Calculated properties

isolated neutral Sn–Hg atom pair, collision: head-on, energy: CM frame, electronic state: lowest found
functional: scalar-relativistic PBE0
remark: not checked against measurements
internuclear separation at closest approach for E = 1 eV: 2.225 angstrom
internuclear separation at closest approach for E = 3 eV: 2.056 angstrom
internuclear separation at closest approach for E = 10 eV: 1.813 angstrom
internuclear separation at closest approach for E = 30 eV: 1.564 angstrom
internuclear separation at closest approach for E = 100 eV: 1.284 angstrom
internuclear separation at closest approach for E = 300 eV: 1.026 angstrom

Nb on Zr's site in free-standing monolayer ZrNCl (β)
functional: rev-vdW-DF2
stable defect charge q (EF = midgap): 1 e

rutile SnO2, complex of an Al atom occupying a Sn lattice site and a Ta atom occupying a Sn lattice site, charge 0, atom: Ta with 6 O at 1.95 to 2.07 Å, part of the defect
functional: r2SCAN
QTAIM atomic charge of Ta in the ground state: 2.97 e

germanium-doped ZrO2 in the polar Pca2_1 phase, Ge on 6.25% of cation sites, (001) film, +2% biaxial strain, Zr30Ge2O64 SQS cell, homogeneous polarization switching via the tetragonal phase
functional: r2SCAN+rVV10
mean displacement of the anion sublattice relative to the cation sublattice: 0.407 angstrom
Z* of an anion averaged over its travel: -1.86 e

CH3CHC(O)CCHC* → CH2CHC(O)CCHC* + H* on Mo(110)
functional: optB88-vdW//rev-vdW-DF2
remark: the same calculation in rev-vdW-DF2 missed its lab check
activation energy (Ea) relative to the adsorbed reactant state: 0.47 eV

amorphous quaternary In-Ga-Zn-O oxide, In:Ga:Zn = 2:1:1 by atom count
functional: r2SCAN
remark: a learned potential made the glass; sensitive to soft modes
ionic part of the static dielectric constant: 10.0

wurtzite GaN doped with 25% Sc on the cation sites, (0001) film, in-plane biaxial strain 0%, a single quasi-random Ga36Sc12N48 configuration
functional: r2SCAN
remark: not checked against measurements
lattice parameter a: 3.273 angstrom
c-axis length: 5.206 angstrom

N_O defect in a-In-Ga-O (In/Ga = 3/1), O site whose first shell was In at 2.15, 2.16, 2.17 and 2.21 Å, electron chemical potential at the CBM, atomic chemical potentials set by ½N2 and ½O2
functional: HSE06
remark: a learned potential made the glass; not checked against measurements, and a related check on crystals missed; a single hole may be bound too weakly; one site in one model
E^f (q = 0): 5.06 eV